Simulation summary

According to TASK, a regular O atom (as a self-trapping site) near the interface of amorphous HfO2 on amorphous InGaZn4O7 (site in the amorphous InGaZn₄O₇ film, 2.3 Å off interface 2, bonds to 1 gallium, 1 indium and 1 zinc) (remark: one site in one model; shallow levels aren't counted; a stable charge may be missing) has a charge state stable throughout the band gap of amorphous InGaZn₄O₇ of 0.00 e. According to DD-r2SCAN, Be on Ga's site next to Sn on Ga's site in β-Ga2O3 (C2/m) (in its lowest form at each charge) (remark: not checked against measurements) has an Ω_rel for q = +1 with EF at the valence-band maximum of 0.0 Å3 and a relaxation volume in charge state +1 with the Fermi level at the conduction band minimum of 7.2 Å3. At the r2SCAN ΔSCF level, a Zn atom (neighbours O at 1.90, 1.90, 1.98 and 2.28 Å; nearest metal Ga at 2.92 Å; 2.72 Å from the defect) at interstitial H (charge +1; as a hydroxyl; nearest metals Ga at 2.4 Å, Zn at 2.5 Å, Zn at 2.5 Å, Zn at 2.7 Å and Zn at 2.7 Å) in amorphous oxide of Ga and Zn in the atomic ratio 1:2 (remark: not checked against measurements; a learned potential made the glass; includes a lasting rearrangement of the glass; without the cell's charged background, about 0.2 eV higher per unit of positive charge) shows a Zn 2p XPS binding energy shift vs. the mean over Zn atoms in the defect-free film of -0.17 eV. At the PBEsol ΔSCF on r2SCAN geometries level, a defect pair of a substitutional nitrogen impurity at the oxygen site and hydrogen in an interstitial position in rhombohedral lanthanum aluminum oxide (R3̄c, no. 167) (charge 0, atom: Al with 5 O at 1.88 to 1.93 Å and 1 N at 1.96 Å, 2.0 Å from the defect) (remark: such values missed their lab check, which had only other elements) shows an Al 2p core-level shift relative to the perfect crystal of -0.19 eV. According to HSE06, a defect pair of a substitutional nitrogen impurity at the oxygen site and a substitutional nitrogen impurity at the oxygen site in C-type yttrium(III) oxide (energetically preferred configuration in each charge state) (remark: not checked against measurements) has a (3+/2+) charge transition level above the VBM of 1.61 eV, a shift per unit pressure of the (+3/+2) defect level measured from the valence band edge, ET − EV of -37 meV/GPa and a shift per unit pressure of the (+3/+2) trap depth measured from the conduction band edge, EC − ET of 66 meV/GPa. According to PBEsol, Mo randomly substituted for Rh in Rh (metallic rhodium) (Fm3̄m, no. 225) (N_defects/N_sites = 12.0/100) has a volumetric mass density of 12.4 g/cm3 and a (V − V_perfect)/V_perfect at equal number of lattice sites (uncertainty ≥ 0.5 pp) of 1.4 %. According to RPBE-D3//r2SCAN+rVV10, EtSH adsorbed on bare amorphous Al2O3 (associative (non-dissociative) adsorption at 0.90 nm⁻²) (remark: not checked against measurements; one small patch, and a learned potential made the glass; at best metastable, as a reacted form is lower in r2SCAN+rVV10) has a ΔE_ads (negative means binding) of -1.14 eV. According to PBEsol on HSE06 geometries, B on Si's site next to B on Si's site in Si2N2O (Cmc21) (charge -1, spin 1/2, about C1 symmetry, nucleus: Si with 1 O at 1.62 Å and 3 N at 1.71 to 1.79 Å, 1.79 Å from the atom with the most spin) has a Voronoi spin population of the atom of 0.006 electrons. According to PBEsol, Nb at the Rh/β-Si₃N₄ coincidence phase boundary, (111) plane of Rh against (0001) plane of β-Si₃N₄ (A = 1.56 nm² per solute, coincidence lattice of 25:3 surface meshes, azimuthal rotation 30°, Si₃N₄ strained by 2% and 2%) (remark: not checked against measurements; an idealized interface, with no sites tried inside the Si3N4) has a minimum segregation energy over all sites, relative to a substitutional site in bulk Rh (negative if bound) of -0.52 eV. According to HISS, interstitial Cl atom in the vicinity of the a-Al₂O₃/a-InGa₃Zn₂O₈ interface (depth 1.3 Å in a-InGa₃Zn₂O₈ from interface 2, q = +1: 1 Ga, 1 In and 1 Zn neighbours, q = -1: 1 Ga and 1 Zn neighbours) (remark: one site in one model; shallow levels aren't counted; includes a wider rearrangement of the stack; the defect moves or rebonds away from this site) has a most stable defect charge state with the Fermi energy at the amorphous InGa₃Zn₂O₈ valence-band edge of 1 e and a most stable charge state when EF lies at the CBM of a-InGa₃Zn₂O₈ of -1 e. At the r2SCAN+rVV10 level, AlN, layered hexagonal, buckling suppressed by constraint, cation-site dopants Mg (16.7%) and Hf (16.7%) (0% biaxial strain relative to the wurtzite phase's (0001) plane, one Al₃₂Mg₈Hf₈N₄₈ SQS cell) (remark: not checked against measurements) shows a film energy relative to the wurtzite-type film of 254.2 meV per formula unit. At the transition-state theory on PBEsol with r2SCAN+rVV10's prefactor level, a single adatom of Cr at a step of type A (square microfacet) on Al(111) (remark: the same calculation in r2SCAN+rVV10 missed its lab check on barriers; only a scale, as the barrier is under 3 kT) shows a per-path rate constant for adatom hopping on the terrace at 25 °C of 4.8e+11 s⁻¹, a per-path rate constant for adatom hopping on the terrace at 100 °C of 6.5e+11 s⁻¹, a per-path rate constant for adatom hopping on the terrace at 250 °C of 9.1e+11 s⁻¹ and a per-path rate constant for adatom hopping on the terrace at 400 °C of 1.1e+12 s⁻¹. At the r2SCAN+rVV10 level, the band of the bend of OH bonded to two Hf (the 4th highest in wavenumber of 4 such; one mode per cell) at the reacting site after the step O-H* + WF6 → O-WF5* + HF on hydroxylated monoclinic HfO₂(1̄11) slab carrying 2.3 bridging and 2.3 terminal OH groups per square nanometer (cell area 1.3 nm²) (remark: other bonds also changed, which the equation doesn't show; the product may have lower forms) shows a band composition (share of the assigned motion) of 78 %. According to r2SCAN, Zr on Al's site in ScAl (Pm-3m) (remark: not checked against measurements) has a dissolution energy of Zr with elemental bulk Zr and Al as reference states of 0.67 eV. According to PW6B95-D3(BJ)//ωB97X-D3(BJ), the reaction of Mo(NH₂)F₅ with NH₃ to form Mo(NH₂)₂F₄ and HF in the gas phase (remark: the same calculation in ωB97M-V missed its lab check on transition metals' reaction enthalpies) has an enthalpy of reaction at 298 K of 21.8 kJ/mol. According to PBE0-D3(BJ)//ωB97X-D3(BJ), the gas-phase protolysis Co(EtCp)2 + HCOOH → Co(EtCp)(HCOO) + EtCpH (EtCpH: 1-ethylcyclopentadiene) (remark: the same calculation in ωB97M-V missed its lab check on activation energies) has a ΔH‡ for the quartet channel at T = 298 K referenced to the isolated reactants of 33.0 kJ/mol. At the r2SCAN+rVV10 level, Na-Y codoped zincblende ZnO with 16.7% and 16.7% of the cations replaced, respectively (relaxed lattice parameters and positions (zero stress), one Zn₃₂Na₈Y₈O₄₈ SQS, no configurational averaging) shows a cell volume per cation of 25.96 Å3. According to r2SCAN+rVV10, the reaction Si-O + HBr → Si-Br + H-O of one molecule with one Si-O bond in a-Si₄O₅N₂ (typical bond of 1.66 Å prior to the molecule's approach, Si under attack bonded to 3 O and 1 N, departing O bonded to 2 Si, making 93° with the bond) (remark: a learned potential made the glass) has a Bader charge on the attacked Si atom of 3.22 e and a net Bader charge on the departing O of -1.62 e. At the r2SCAN level, an O vacancy with 2 N in place of 2 O beside it near the interface of amorphous SiO2 on amorphous InGaZnO4 (3.3 Å into the amorphous InGaZnO4 from interface 1) (remark: one site in one model; a metastable level in HSE06; the glass itself may hold the carrier; the same calculation in HSE06 missed its lab check) shows an Et − Ev (+1/0), a-InGaZnO₄ of 0.51 eV. At the PBEsol level, the band of the Zr-O stretch of O bonded to Hf and Zr (mixed with the antisymmetric Zr-O stretch of O bonded to Hf and three Zr; the lower in wavenumber of 2 such; one mode per cell) at the reacting site after the step O-H* + O-HfCl3* → (O)2HfCl2* + HCl (earlier: HfCl4 binds at O-H and loses Cl as HCl) on hydroxyl-covered monoclinic ZrO₂(1̄11) with 4.5 bridged OH groups per nm² (cell area 1.3 nm²) (remark: such values missed their lab check in r2SCAN+rVV10; the product may have lower forms; less sure, as it couples to atoms that were held) shows a harmonic frequency of 644 1/cm. At the r2SCAN level, tungsten in an interstitial position in IrSi (iridium monosilicide) (Pnma, no. 62) (remark: not checked against measurements) shows a heat of solution of W from bulk tungsten of 3.57 eV. According to PBEsol, the band of the rock of GeH2 bonded to Ge (mixed with the wag of H bonded to Ge and Si; rock of GeH2 bonded to two Ge; one mode per cell) at the reacting site after the step Ge2H6(g) → Ge2H5* + H* (at the two atoms of one dimer (bare Ge and bare Ge)) on bare Si(001)-2×1 (cell area 2.4 nm²) (remark: not checked against measurements; the product may have lower forms; rough, from few k-points) has a total in-plane IR intensity per cell (both components added) of 86 km/mol. At the DD-PBE0 on HSE06 geometries level, a defect pair of a substitutional boron impurity at the gallium site and hydrogen in an interstitial position in zincblende gallium monoarsenide (charge 0, spin 1/2, about C3v symmetry, nucleus: As with 4 Ga at 2.44 to 2.46 Å, 3.74 Å from the atom with the most spin, mean of 3 alike) (remark: the isotropic part lacks core polarization) shows an isotropic part of the ⁷⁵As hyperfine interaction of 48.3 MHz and a ⁷⁵As dipolar hyperfine coupling A_dip (A∥ = A_iso + 2A_dip) of 9.45 MHz. At the HSE06 level, O vacancy near the amorphous HfO₂/amorphous Al₂O₃ interface (0.9 Å into the a-HfO₂ from interface 1) (remark: one site in one model; the defect moves or rebonds away from this site; a lower structure may be missing; this method missed its lab check) shows an Et − Ev (+2/0), a-HfO₂ of 4.04 eV.